α-cristobalite SiO2(101) with 4.9 single silanols per nm², C atom (in C8H20HfN2; bonded to 2 H, N and C; C-N 1.47 Å, C-C 1.53 Å; one of 3 alike) of the adsorbed product of the step O-Hf(NEt2)3* + H → O-Hf(NEt2)2* + HNEt2 (earlier: Hf(NEt2)4 binds at O-H and loses NEt2 as HNEt2), coverage 0.61 per nm² by r2SCAN ΔSCF on r2SCAN+rVV10 geometries (remark: its lab check passed, but had no case like this; the product may have lower forms) -> C 1s core ionization energy (relative to the vacuum level of the surface with no adsorbate, calibrated using one experimental peak) 290.49 eV
amorphous gallium zinc oxide with an atomic Ga:Zn ratio of 1:1, O atom (bonded to 2 Ga and 1 Zn; 3.54 Å from the defect) at interstitial H (charge -1; as H on metal; nearest metals Zn at 1.6 Å, Zn at 2.2 Å, Zn at 2.4 Å, Zn at 2.8 Å and Ga at 2.8 Å) by LAK on r2SCAN geometries (remark: such values missed their lab check; a learned potential made the glass; usually not the lowest form at this charge; includes a lasting rearrangement of the glass) -> C_Q(¹⁷O) 3.85 MHz
wurtzite AlN [P63mc], P on N's site, net spin 0 μB at charge +4 and 1 μB at charge +3 by HISS (remark: it has rearranged away from the named sites; the same atoms are lower as another defect; a lower electronic state was found; an unsure charge correction; one vibration describes it poorly; such values missed their lab check) -> dimensionless Huang–Rhys coupling constant S for the defect relaxing in charge state +4 from its charge +3 geometry 29, effective vibrational energy ħΩ of the charge +4 state along the +4/+3 configuration coordinate 52 meV, dimensionless Huang–Rhys coupling constant S for the defect relaxing in charge state +3 from its charge +4 geometry 70, effective vibrational energy ħΩ of the charge +3 state along the +4/+3 configuration coordinate 39 meV, spectral width of the emission at T = 0 K (e⁻ capture, initial q = +4) 0.54 eV
Si on N's site with added H near the interface of Si3N4 on the polar faces of GaN, distance from interface 1 3.9 Å, within GaN, (0001) Ga-face in contact with Si3N4 by HSE (remark: one site in one model; its depth differs with its charge) -> net magnetic moment (spin only) in charge state +1 1 μ_B, largest local magnetic moment by Hirshfeld analysis, on Si, charge state +1 0.18 μ_B
SnF4(001), reaction Sn(CF3COO)3* + F* + CF3COOH(g) → Sn(CF3COO)4* + HF(g) at a top Sn atom (originally bonded to 6 F), 1.65 nm² cell by rev-vdW-DF2//r2SCAN+rVV10 (remark: not checked against measurements; a state may be metastable) -> ΔE_rxn for the ligand-uptake step 0.52 eV
NbB2 [P6/mmm, #191], diffusion of interstitial Ta by optB86b-vdW on r2SCAN geometries (remark: not checked against measurements) -> in-plane migration barrier, (001) plane 1.15 eV, upper bound on the migration barrier for three-dimensional diffusion 2.11 eV, solution energy at the highest saddle point, relative to bulk Ta 12.20 eV
TiB2 [P6/mmm, #191], N at a vacancy trap on the Ti sublattice, N coordination: 2 B, incl. E_f(V_Ti) vs. elemental Ti, N source: N2 gas by PBEsol on rescaled r2SCAN geometries (remark: not checked against measurements) -> dissolution energy neglecting zero-point vibrations 7.88 eV, E_sol incl. r2SCAN ZPE 7.90 eV
ScAl [Pm-3m, #221], suspended (100)-oriented film, 0.84 nm in thickness,, 5 atomic planes, top and bottom surfaces terminated by aluminum by r²SCAN -> density of states at the Fermi level 0.419 states/(eV atom)
amorphous Ga-Zn oxide (Ga:Zn = 1:5), Zn atom (bonded to 3 O and 1 H; to 4 O without the defect; 1.67 Å from the defect) at an O vacancy holding one H (charge +1; as H on metal; the missing O was bonded to 4 Zn; nearest metals Zn at 1.9 Å, Zn at 2.0 Å, Zn at 2.0 Å, Zn at 2.4 Å and Zn at 3.1 Å) by HSE06 on r2SCAN geometries (remark: such values missed their lab check; a learned potential made the glass) -> QCC C_Q for Zn-67 -18.5 MHz
the gas-phase dissociative electron attachment e⁻ + Ru(MeCp)H → RuH + MeCp⁻ by CCSD(T)//ωB97X-D3(BJ) (remark: not checked against measurements; some of this molecule's thresholds have a large triples correction) -> thermodynamic threshold energy at 0 K 2.45 eV
hydroxylated rutile SnO2(110) with 4.7 terminal OH and 4.7 μ-OH per nm², reaction O-SnMe(NMe2)2* + H2O → O-SnMe(NMe2)(OH)* + HNMe2 (co-reactant's ligand exchange; following O-H* + SnMe(NMe2)3 → O-SnMe(NMe2)2* + HNMe2; the grafted Sn is bonded to one O and one OH of the surface), 1.29 nm² slab cell by r2SCAN+rVV10 (remark: this method missed its lab check on barriers; a barrierless path may exist; a lower path may exist; no saddle was found; sensitive to the slab's thickness) -> activation barrier relative to the adsorbed state 0.27 eV
F-43m phase of GaAs with P-for-As substitution at 6.25% of the As positions (doping level 1.4×10²¹ cm⁻³), ordered neutral dopants, r2SCAN lattice parameters of the pristine host, site symmetry -43m by r²SCAN (remark: not checked against measurements) -> average P nearest-neighbor distance 2.392 Å, distance of P from the ideal lattice position 0.00 Å, mean bond distance between the atom to be replaced and its first neighbours in the perfect host crystal 2.454 Å
diffusion of the pair of substitutional Cl and a vacancy on Si sites along the (101) twin boundary in MnP-type NiSi by RPBE (remark: not checked against measurements) -> energy of the defect at the boundary minus that of the same defect in bulk NiSi -0.78 eV
single Pd adatom on a clean TiN(111) slab terminated by Ti by rev-vdW-DF2 (remark: the same calculation in r2SCAN+rVV10 missed its lab check on metal adatoms; the program warned about an electronic state) -> ΔE_ads from the free atom (negative = exothermic) -4.763 eV
reaction Si3H8* + F* → SiH3SiH2SiH2* + HF* on Si-terminated tetragonal WSi2(112) precovered with 14.5 F per nm², simulation cell of 1.24 nm² in the surface plane by harmonic transition-state theory on r2SCAN+rVV10//rev-vdW-DF2 (remark: the same calculation in rev-vdW-DF2 missed its lab check on clean surfaces' barriers; the surface itself rearranges; the layer rearranges into a lower form than its reference; the layer has a lower arrangement that the search missed; may include a further rebuilding of the surface) -> base-10 logarithm of the per-site forward rate constant in s⁻¹ at 200 °C and unit coverages -8.8, base-10 logarithm of the per-site forward rate constant in s⁻¹ at 300 °C and unit coverages -5.2, base-10 logarithm of the per-site forward rate constant in s⁻¹ at 400 °C and unit coverages -2.6
gaseous MnBr, name: manganese monobromide by binary-encounter-Bethe (BEB) theory on G0W0 levels//ωB97X-D3(BJ) (remark: not checked against measurements) -> total electron impact ionisation cross-section at 8 eV 0.00923 Å², total electron impact ionisation cross-section at 10 eV 0.341 Å², total electron impact ionisation cross-section at 12 eV 1.25 Å², total electron impact ionisation cross-section at 15 eV 2.80 Å², total electron impact ionisation cross-section at 20 eV 4.84 Å², total electron impact ionisation cross-section at 30 eV 7.12 Å²